DFT results

According to r2SCAN meta-GGA, a sodium atom occupying a gallium lattice site (Na_Ga) in beta-Ga₂O₃ (space group C2/m) (uncharged, at the octahedral gallium position) (remark: rough, as an atom is too loosely held to be harmonic) has a minimum principal value of the onsite force-constant tensor Φ_ii of the sodium atom of 5.4 eV/Å², an on-site force constant of Na along the intermediate principal axis of 9.8 eV/Å² and an on-site force constant of Na along the stiffest direction of 12.8 eV/Å².